First-principles data

We ran r2SCAN0 on Cd₄SbAsBr₂ in #82 and found that its calculated minimum direct energy gap is 2.192 eV. We ran HSE06 on InGa₂N₃ in #156 (+2.4% (0001) biaxial strain) and found that its calculated minimum direct energy gap is 1.484 eV. We ran PBEsol on Ge₆SiO₈ in #216 and found that its calculated minimum direct energy gap is 2.450 eV. When Cd₃HgTe₄ in #156 is calculated with PBEsol, the calculated minimum direct energy gap is 0.175 eV. Experiment gives Cd0.75Hg0.25Te (alloy, F-43m) an optical gap of 1.03 eV (film, electrodeposited, annealed at 300 C, optical absorption).